Calculated properties

Q: What does DFT (PBEsol) give for an isolated Al adatom on Au(100) (remark: the same calculation in r2SCAN+rVV10 missed its lab check on metal adatoms)?
A: The energy change on adsorbing an isolated atom on the surface (negative if bound) is -4.581 eV.

Q: What does r2SCAN-D4//ωB97X-D3(BJ) give for the gas-phase ligand exchange NiCl2 + SiH3N(CH3)2 → Ni(N(CH3)2)Cl + SiH3Cl (remark: not checked against measurements)?
A: The Δ$_{r}$H(298 K) is 6.3 kJ mol⁻¹.

Task: estimate the r2SCAN+rVV10 result for the reaction Ga-O + CH3OH → Ga-OCH3 + H-O of one molecule with one Ga-O bond in a-InGaZnO$_{4}$ (at one 2.01 Å bond picked as typical, with the attacked Ga bonded to 5 O, and the leaving O to 2 Ga and 2 Zn at angles of 89°, 106° and 126° to the bond, before the molecule comes) (remark: a learned potential made the glass).
Answer: Bader charge on the attacked Ga atom 1.92 e and AIM charge on the departing oxygen atom -1.31 e

Q: What does ωB97M-V//ωB97X-D3(BJ) give for the gas-phase dissociative electron attachment e⁻ + P(SMe)3 → P(SMe)2⁻ + SMe (remark: not checked against measurements)?
A: The thermochemical threshold at 0 K is 0.92 eV.

Q: What does ωB97X-D3(BJ) give for gaseous Ni(OH)(dmamp) (name: (1-dimethylamino-2-methyl-2-propoxo)(hydroxo)nickel)?
A: The shortest distance from the central nickel atom to a ligand oxygen atom is 1.792 Å, the max. central atom-ligand distance d(Ni-O) is 1.797 Å, the d(Ni–N) is 2.068 Å, the smallest N–Ni–O bond angle is 89 deg, the ∠(N–Ni–O)_max is 98 deg and the O–Ni–O valence angle is 172 deg.

Q: What does PBE0-D3(BJ)//ωB97X-D3(BJ) give for the gas-phase dissociative ionization e⁻ + NbF5(PMe3) → NbF5 + PMe3⁺ + 2 e⁻ (remark: not checked against measurements)?
A: The thermochemical threshold at 0 K is 8.75 eV.

Q: What does r2SCAN meta-GGA give for an In atom (bonded to 6 O; 2.74 Å from the defect) at interstitial H (charge -1; as H on metal; nearest metals In at 1.9 Å, In at 2.7 Å, In at 2.9 Å, In at 3.1 Å and In at 3.2 Å) in amorphous In2O3 (remark: not checked against measurements; a learned potential made the glass; usually not the lowest form at this charge; without the cell's charged background, about 0.2 eV higher per unit of positive charge; with the core hole its sign may differ)?
A: The In 1s binding energy shift without final-state effects, relative to the In average in the defect-free film is 0.04 eV and the initial-state In 1s core-level shift (CLS) from the same atom's binding energy in the pristine structure is 0.11 eV.

Q: What does DD-r2SCAN give for the Cl-Be pair (Cl$_\text{C}$–Be$_\text{Si}$) in 4H-SiC [P6$_{3}$mc] (hexagonal (h) C site and quasicubic (k) Si site, spin moment 0 μB (q = +1) and 1 μB (q = 0), metastable at q = +1) (remark: the carrier changes its orbital on the way; such barriers missed their lab check, and real ones can be far lower)?
A: The electron capture barrier from Marcus theory (initial charge state +1) is 0.01 eV and the Marcus barrier for hole capture in charge state 0 is 1.45 eV.

Task: estimate the HSE06 hybrid DFT result for a Sr-for-Hf substitution in polar orthorhombic HfO$_{2}$ [Pca2$_{1}$] (charge -1, spin 1/2, about C1 symmetry, nucleus: O with 1 O at 2.07 Å, 2 Hf at 2.08 Å and 1 Sr at 2.33 Å, with the most spin) (remark: this charge is never the stable one; the electron may be partly the host's own).
Answer: isotropic part of the ¹⁷O hyperfine tensor -54.8 MHz, uniaxial hyperfine constant b of the oxygen-17 nucleus (A∥ = a + 2b) -97.1 MHz, ¹⁷O quadrupole coupling constant -10.0 MHz, EFG asymmetry (V$_{xx}$ − V$_{yy}$)/V$_{zz}$ 0.39, local spin population from Voronoi analysis 0.598 electrons and s-projected spin magnetization within the atom's PAW sphere 0.011 electrons

Q: What does r2SCAN on HSE06 geometries give for an Ir-for-Al substitution in alpha-Al$_{2}$O$_{3}$ [R-3c] (charge +3, spin 3/2, about C3 symmetry, nucleus: O with 4 Al at 1.84 to 2.03 Å, 3.49 Å from the atom with the most spin, mean of 3 alike) (remark: in a test radical the isotropic part was over 25% off the all-electron value)?
A: The isotropic part of the ¹⁷O hyperfine tensor is -1.86 MHz and the uniaxial hyperfine constant b of the oxygen-17 nucleus (A∥ = a + 2b) is -1.70 MHz.

Q: What does DFT (PBEsol) give for a 3-atom Sn cluster on monolayer 1T-SnS2 (lowest form found, unreacted with the surface) (remark: the same calculation in r2SCAN+rVV10 missed its lab check; the program warned about an electronic state)?
A: The cluster binding energy per atom with respect to atoms in vacuum (> 0 if bound) is 2.94 eV.

Q: What does dielectric-dependent r2SCAN hybrid on r2SCAN geometries give for Mg_i at the core of the mixed threading dislocation with b = 1/3⟨11-23⟩ in AlN [P6$_{3}$mc] (Burgers vector b = 1/3⟨11-23⟩, ξ ∥ [0001], glide plane (1-100), most stable core structure found, defect spacing of 10.0 Å along the dislocation line) (remark: the same calculation in r2SCAN missed its lab check in Si; the core shifts or is rebuilt, so it depends on the defects' spacing; may not be converged with the cell's size)?
A: The defect–dislocation binding energy at midgap E$_{F}$, q = 0 at the core and q = +2 in the bulk, positive for attraction is 5.75 eV.

Q: What does r2SCAN meta-GGA give for Al$_{2}$MgO$_{4}$ [Fd-3m] (spinel structure, shear on (111) along [11-2], other stresses relaxed) (remark: past the first instability in r2SCAN)?
A: The elastic strain energy per atom at a shear strain of 35% is 176.2 meV per atom, the elastic strain energy per atom at a shear strain of 38.5% is 211.3 meV per atom, the elastic strain energy per atom at a shear strain of 42% is 251.3 meV per atom, the elastic strain energy per atom at a shear strain of 45.5% is 295.9 meV per atom, the elastic strain energy per atom at a shear strain of 49% is 346.6 meV per atom and the elastic strain energy per atom at a shear strain of 50.7% is 373.6 meV per atom.

Task: estimate the RPBE result for adsorbed Re cluster of size n = 4 on Ir(111) (adsorbed without reacting with the surface) (remark: the same calculation in r2SCAN+rVV10 missed its lab check).
Answer: energy of the non-flat (heaped or upright) geometry referenced to the flat-lying geometry 0.99 eV

Q: What does RPBE//rev-vdW-DF2 give for the surface reaction Rh(cyclo[C(CH$_{2}$)CHCHCHCH])(chd)(ads) → Rh(chd)(ads) + cyclo[C(CH$_{2}$)CHCHCHCH](ads) on Rh(100) (chd: 1,3-cyclohexadiene) (remark: this method puts whole depositions too far uphill; an adsorbate's ring lies on the surface, and has nearly left its metal)?
A: The reaction energy E$_{rxn}$, non-interacting separate adsorbates is -0.26 eV.

Task: estimate the rev-vdW-DF2 result for the band of the bend of OH bonded to Si (the lower in wavenumber of 2 such; 2 modes per cell) at the reacting site before the step O-H* + O-HfBr3* → (O)2HfBr2* + HBr (earlier: HfBr4 binds at O-H and loses Br as HBr) on a-SiO$_{2}$ with 4.1 surface OH sites per nm² (1.5 nm² per periodic cell) (remark: such values missed their lab check in r2SCAN+rVV10; one small patch, and a learned potential made the glass).
Answer: harmonic freq. (intensity-weighted avg.) 853 cm⁻¹